a freestanding (0001)-oriented film of wurtzite ZnO (P63mc, 7 cation layers thick) (2×2 supercell, 2 × (OH⁻ on the +P face, H⁺ on the −P face), 1 Mg_Zn per 36 Å² cell in the middle layers) was studied in r²SCAN+rVV10 (remark: not checked against measurements), where its ECN_av(Mg) equals 4.0, its mean magnesium bond length ⟨d⟩ equals 1.956 angstrom, its average Bader charge of Mg equals 1.66 e and its avg. bond-vector change (far from dopants) equals 0.00 angstrom.